crystal	symmetry	system	method	result	measured
SrCa2As2	P-3m1	-1.2% biaxial strain in the (0001) plane	DFT (r2SCAN)	lowest optical-branch frequency at the BZ center (negative for an imaginary mode) 98.23 cm^-1; direction-averaged optical dielectric constant 6.393; zero-frequency electronic refractive index (directional average) 2.528	-
V4WRu	Cmmm	-	DFT (r2SCAN)	lowest optical-branch frequency at the BZ center (negative for an imaginary mode) 179.7 cm^-1	-
HP-clinoenstatite MgSiO3	-	-2.25% biaxial strain in the (001) plane	DFT (PBEsol)	lowest optical-branch frequency at the BZ center (negative for an imaginary mode) 160.0 cm^-1	-
AgHg2GaS4	I-42m	+1% biaxial strain in the (001) plane	DFT-LDA	lowest optical-branch frequency at the BZ center (negative for an imaginary mode) 28.07 cm^-1	-
CuAu-ordered CuInTe2	-	-	DFT (r2SCAN)	lowest optical-branch frequency at the BZ center (negative for an imaginary mode) 47.81 cm^-1; directionally averaged lattice thermal conductivity κ_L at 300 K 8.289 W/m·K; κ_ph(300 K) perpendicular to the c axis 8.760 W/m·K; lattice thermal conductivity κ_L along c at 300 K 7.348 W/m·K; directionally averaged lattice thermal conductivity at 300 K without isotope scattering 8.408 W/m·K	CuInTe2 (chalcopyrite, I-42d): thermal conductivity 4.9 W/(m K) (300 K)
HfZrSe3Te	P3m1	+2% biaxial strain in the (0001) plane	rVV10	lowest optical-branch frequency at the BZ center (negative for an imaginary mode) 22.67 cm^-1	-
CdZnSe2	Pmc21	-	DFT (PBEsol)	lowest optical-branch frequency at the BZ center (negative for an imaginary mode) 35.71 cm^-1	-
Mg2ZnGa5	Cmmm	-	DFT (PBEsol)	lowest optical-branch frequency at the BZ center (negative for an imaginary mode) 36.97 cm^-1	-
ZrFeRhGa	F-43m	at 9 GPa	DFT (PBEsol)	lowest optical-branch frequency at the BZ center (negative for an imaginary mode) 209.8 cm^-1	-
Li4OBr2	I4/mmm	-	PET-MAD-S 1.6 (machine-learned potential)	lowest optical-branch frequency at the BZ center (negative for an imaginary mode) 88.81 cm^-1	-
BeAg2TiSe4	I-4	at 2 GPa	DFT (r2SCAN)	lowest optical-branch frequency at the BZ center (negative for an imaginary mode) 25.93 cm^-1; direction-averaged optical dielectric constant 8.754; zero-frequency electronic refractive index (directional average) 2.959	-
SnZr3	I4/mmm	-	hybrid DFT (HSE06)	lowest optical-branch frequency at the BZ center (negative for an imaginary mode) 124.4 cm^-1	-
Mg2SeTe	I-42d	+2.4% biaxial strain in the (001) plane	DFT (PBEsol)	lowest optical-branch frequency at the BZ center (negative for an imaginary mode) 62.43 cm^-1; direction-averaged optical dielectric constant 5.299; zero-frequency electronic refractive index (directional average) 2.302; optical birefringence (extraordinary minus ordinary) -0.009	-
MoCrN	P4/nmm	-	DFT (r2SCAN)	lowest optical-branch frequency at the BZ center (negative for an imaginary mode) 124.0 cm^-1	-
Ba2Zn2SiSn	P-6m2	-	DFT (PBEsol)	lowest optical-branch frequency at the BZ center (negative for an imaginary mode) 61.67 cm^-1; phonon-limited basal-plane resistivity at 300 K 46.85 μΩ-cm; phonon-limited resistivity along the c axis at 300 K 177.1 μΩ-cm; electron-phonon interaction constant lambda 0.235; electronic mean free path at T = 300 K 8.257 nm	-
ZnAl3	P-6m2	-	hybrid DFT (HSE06)	lowest optical-branch frequency at the BZ center (negative for an imaginary mode) 41.67 cm^-1	-